* CsZnAmTe3 [Cmcm]: r²SCAN+rVV10 shortest Zn–Te bond length 2.64 Å, shortest Am–Te bond length 3.12 Å, shortest Cs–Te bond length 3.79 Å
* Ti5AuSb3 [P6_3/mcm]: r²SCAN ΔEf -0.57 eV/atom
* Sc7Rh2S2 [Imm2]: r²SCAN Vzz(Rh) -14.4 ×10²¹ V/m², EFG asymmetry (Rh) 0.79
* MgPdPtAl [F-43m]: r²SCAN theoretical bandgap energy 0.00 eV
* SrCaLa2Co [P4/mmm]: r²SCAN ωp 2.74 eV, RMS Fermi velocity 3.28 ×10⁵ m/s, interconnect figure of merit ρλ 23.2 ×10⁻¹⁶ Ω m², smallest intraband plasma frequency 2.70 eV, maximum plasma frequency 2.75 eV, figure of merit ρλ along the optimal transport axis 22.9 ×10⁻¹⁶ Ω m²
* Y5GeTe5 [C2/m]: r²SCAN+rVV10 average QTAIM charge of Y 1.77 e, average QTAIM charge of Ge -2.13 e, average QTAIM charge of Te -1.34 e
* ErCr6Ge6 [Amm2]: r²SCAN maximum sphere-projected spin moment ms without 4f moments 2.77 μB
* Sc3ZrB8 [P6/mmm]: r²SCAN Vzz(Zr) 3.38 ×10²¹ V/m², EFG asymmetry (Zr) 0.00, unsigned quadrupole coupling constant (QCC) of Zr 14.4 MHz, highest NQR transition frequency for Zr 4.31 MHz
* Cs2Cu(SeO4)2 [P-1]: r²SCAN electron effective mass along a 18 m_0
* Ta2AuZn [Cmm2]: r²SCAN L* 80, redness (a*) 1, b* 4, colour coordinate C* (CIELAB) 5
* Ag10Ge3S11 [P-1]: r²SCAN electron effective mass at 33° from [1−11] 0.22 m_0, electron effective mass me* at 20° from the (001) normal 0.25 m_0, electron effective mass at 7° from [110] 0.28 m_0
* SrInSn4 [Immm]: r²SCAN modulus of elasticity in shear 20.8 GPa, modulus of elasticity in tension 53.0 GPa, Poisson's ratio 0.28, density 6.36 g/cm³, bulk modulus (K) 38.8 GPa, universal anisotropy index (5G_V/GR + KV/KR − 6) 0.33